{"formula": "Si-H scission by HF2⁻ (aq., Si(OSiH3)3-H cluster for native Si oxide)", "case": "associative attack at 1 molar etchant, with 3 more water molecules included explicitly", "xc": "B3LYP-D4/C-PCM", "remark": "this method missed its lab check", "ΔG(lower → upper point) at T = 25 °C using the barrier-determining pair from ωB97M-V [kJ mol⁻¹]": 102.3}
{"formula": "4H-carborundum", "case": "(O_C–O_i) defect complex, 4H polytype, charge 0, C1 but nearly Cs symmetry, atom: one of the defect's two O, with 2 Si as neighbours", "xc": "DFT-r2SCAN", "Si-O-Si angle [degrees]": 160}
{"formula": "GaN in the wurtzite structure with 2.08% of its cations and 2.08% of its nitrogen atoms removed to form compensating vacancies", "case": "mechanically free, Ga47N47 cell, homogeneous polarity inversion along the layered hexagonal pathway", "xc": "DFT (LDA)", "half of the polarisation reversal 2P_s along the c-axis [μC/cm²]": 131.2}
{"formula": "WC-type ruthenium monoboride", "xc": "RPBE//rev-vdW-DF2", "remark": "not checked against measurements", "enthalpy of formation at 298 K (harmonic approximation) [eV/atom]": -0.338}
{"formula": "aluminium nitride (AlN)", "case": "Cd_Al, ground-state structure at each charge state q", "xc": "DFT-HSE06", "remark": "not checked against measurements", "ΔE^f (q = 0, hydrostatic, ΔV/V0 = -1.5%) [meV]": 200, "ΔE^f (q = 0, hydrostatic, ΔV/V0 = +1.5%) [meV]": -196, "strain-induced shift in formation energy under -2% in-plane biaxial strain on (001), charge state q = 0 [meV]": 491, "strain-induced shift in formation energy under +2% in-plane biaxial strain on (001), charge state q = 0 [meV]": -489, "formation energy at -1% strain under [100] uniaxial stress relative to the unstrained crystal, charge state 0, energetically most favourable orientation [meV]": 86, "formation energy at +1% strain under [100] uniaxial stress relative to the unstrained crystal, charge state 0, energetically most favourable orientation [meV]": -89}
{"formula": "vanadium on Mo's site beside an adatom of H in free-standing monolayer 2H-MoSe2", "xc": "DFT-HSE06", "remark": "the same atoms are lower as another defect; a hybrid suits the metal reservoir poorly; not checked against measurements", "formation energy when neutral (from bcc V, H2 gas and bcc Mo) [eV]": 0.67}
{"formula": "TiO2:Al (rutile, 2 Al_Ti + 1 V_O in 16 f.u.)", "case": "single-domain epitaxial (110) film at 0 K, biaxial strain of +2%, fixed cell, most stable of the arrangements tested, Cm phase, ideal rutile frame with a ≤ b", "xc": "DFT (LDA)", "remark": "the same calculation in r2SCAN+rVV10 missed its lab check; the rutile cell can't hold a distortion that may lower it; for one orientation of the dopants; the cell is polar, so this may be a frozen ferroelectric's response; undoped rutile TiO2 comes out much too soft", "out-of-plane dielectric constant between fields of ±1 MV/cm": 47.9, "out-of-plane induced polarization at 1 MV/cm (stiffer sense) [μC/cm²]": 4.13, "out-of-plane energy storage density at 1 MV/cm (stiffer polarity) [J/cm³]": 2.05}
{"formula": "bare Mo(110)", "case": "reaction C4H10N* → C4H9* + HN* at a full inhibitor layer of butylamine (bound by BuNH2 → C4H10N* + ½ H2; 5.9 per nm²), 1.54 nm² cell", "xc": "transition-state theory on rev-vdW-DF2//r2SCAN+rVV10", "remark": "r2SCAN+rVV10 missed its lab check on layers' densities and losses; the loss may only thin the layer; the product can fall back, so it assumes a further step that takes 1 s; the products may lie far above their lowest places; with estimated vibrations", "log10 of the site-normalised net rate (s⁻¹) at 150 °C, parallel reactions not considered": -1.0, "log10 of the site-normalised net rate (s⁻¹) at 250 °C, parallel reactions not considered": 1.8, "log10 of the site-normalised net rate (s⁻¹) at 350 °C, parallel reactions not considered": 2.4, "log10 of the site-normalised net rate (s⁻¹) at 450 °C, parallel reactions not considered": 2.1}
{"formula": "α-cristobalite SiO2(101) with 4.9 single silanols per nm²", "case": "reaction O-Hf(NEt2)3* + NH3 → O-Hf(NH2)(NEt2)2* + HNEt2 (co-reactant's ligand exchange; following O-H* + Hf(NEt2)4 → O-Hf(NEt2)3* + HNEt2; the grafted Hf is bonded to one O and one OH of the surface), 1.63 nm² cell", "xc": "transition-state theory on ωB97M-V//r2SCAN+rVV10", "remark": "r2SCAN+rVV10 missed its lab check on barriers; a higher saddle may lie on the way; a lower path may exist", "log10 of the reaction rate per free site in s⁻¹ from the gas at 1 Torr and 100 °C": -4.9, "log10 of the reaction rate per free site in s⁻¹ from the gas at 1 Torr and 200 °C": -3.5, "log10 of the reaction rate per free site in s⁻¹ from the gas at 1 Torr and 300 °C": -2.6, "log10 of the reaction rate per free site in s⁻¹ from the gas at 1 Torr and 400 °C": -1.9, "lg(k/s⁻¹), adsorbed state → TS, at 100 °C": -2.2, "lg(k/s⁻¹), adsorbed state → TS, at 200 °C": 0.9}
{"formula": "amorphous Ga-Zn oxide (Ga:Zn = 1:5)", "case": "O atom (bonded to 2 Ga and 1 Zn; 3.24 Å from the defect) at interstitial H (charge +1; as a hydroxyl; nearest metals Ga at 2.3 Å, Zn at 2.6 Å, Ga at 2.7 Å, Zn at 2.9 Å and Zn at 3.1 Å)", "xc": "DFT-r2SCAN", "remark": "not checked against measurements; a learned potential made the glass; without the cell's charged background, about 0.2 eV higher per unit of positive charge; with the core hole its sign may differ", "initial-state chemical shift of the O 1s binding energy from its mean in the defect-free film [eV]": 0.22, "O 1s BE shift (initial state only, same atom, defective minus pristine) [eV]": 0.02}
{"formula": "amorphous In-Ga mixed oxide with a molar In-to-Ga ratio of 3:1", "case": "In atom (bonded to 5 O; 3.56 Å from the defect) at an O vacancy holding one H (charge -1; as H on metal; the missing O was bonded to 3 In and 1 Ga; nearest metals In at 2.0 Å, Ga at 2.1 Å, In at 2.5 Å, In at 3.3 Å and In at 3.6 Å)", "xc": "LAK on r2SCAN geometries", "remark": "such values missed their lab check, which had only other elements; a learned potential made the glass; it may ionize in a larger cell; metals trap two of the electrons, and in HSE06 such forms are almost never as stable as charge +1; includes a lasting rearrangement of the glass", "QCC C_Q for In-115 [MHz]": 274}
{"formula": "dissociative (e,2e) reaction of gas-phase TaH yielding Ta⁺ and atomic H", "xc": "PBE0-D3(BJ)//ωB97X-D3(BJ)", "remark": "not checked against measurements; includes a large, rough spin-orbit shift; a ground state's spin is unsure; an atom's spin-orbit lowering may be too small", "thermochemical onset at 0 K [eV]": 9.71}